First-principles data

Formula & Space group & System & Method & Remark & Result & measured \\
\hline
Al$_{2}$Cu$_{3}$(10$\bar{1}$1) surface & R$\bar{3}$m, no. 166 & film 7.0 angstroms in thickness & r²SCAN & - & surface energy 1.4 J/m2 & - \\
Gd$_{2}$Cl$_{3}$ & C2/m, no. 12 & neutral vacancy on the Gd sublattice (5-fold site), 30-site supercell & CAM-B3LYP & - & theoretical maximum gap around the Fermi energy 3.078 eV; theoretical HOMO-LUMO energy gap ΔE$_{HL}$ 3.078 eV; total magnetization of the cell 80 μ_B; max. atomic spin moment m$_{s}$ 7.140 μ_B & undoped Gd2Cl3 (C2/m): band gap 0.85 eV (from slope of log resistivity vs 1/T, resistivity versus temperature) \\
ZnRh$_{5}$Mg$_{4}$(110) surface & P4/mmm, no. 123 & film 8.7 angstroms in thickness & rev-vdW-DF2 & - & density of states N(E) averaged over approximately E$_{F}$ ± 0.2 eV 0.848 states/eV per atom & - \\
Y3N2 & R-3m & (11-20) surface, 5.2 Å film & PBEsol & - & vacuum work function 2.7 eV & - \\
Nb2MoReSe8 & Pmm2 & neutral Re-on-Se antisite (site 2 of 4), 24-atom cell & MS-B86bl & - & density of states N(E) averaged over approximately E$_{F}$ ± 0.4 eV 0.368 states/eV per atom & - \\
Ga$_{5}$Zn$_{3}$Sr$_{2}$ & P$\bar{4}$m2, no. 115 & neutral vacancy on the Sr sublattice, 30-atom cell, chemical potentials of the pure elements & LDA & doubtful: it includes the strain energy of another functional's geometry & formation enthalpy 3.8 eV & - \\
PuH$_{3}$ & P$\bar{3}$m1, no. 164 & Hf-for-Pu substitution, site fraction 1/12 & r²SCAN & doubtful: it includes the strain energy of another functional's geometry & ΔE$_{sub}$ 1.0 eV & - \\
La$_{3}$GeS$_{2}$ & Immm, no. 71 & - & PBEsol & without LO-TO splitting & highest optical phonon frequency at Γ 234 cm^-1 & - \\
HfH$_{2}$S$_{2}$ & C2/m, no. 12 & - & PET-OMAD-S+D3(BJ) (machine-learned potential) & - & shear modulus (VRH average) 17.15 GPa; VRH-averaged elastic modulus E 41.35 GPa; ν (Hill average) 0.206 & - \\
KSb$_{4}$F$_{13}$ & I$\bar{4}$, no. 82 & neutral vacancy on the F sublattice (site 4 of 4), 36-atom cell, chemical potentials of the pure elements & HSE06 & - & formation enthalpy 4.5 eV & - \\
BaAu12 & C2/m & In substituting for Au (site 2 of 3), 1 in 24 & PBEsol & - & ΔE$_{sub}$ -0.5 eV & - \\
Cu$_{2}$NiFe(110) surface & P4mm, no. 99 & film 7.1 angstroms in thickness & rMS-RPBEl & - & vacuum work function 4.4 eV & - \\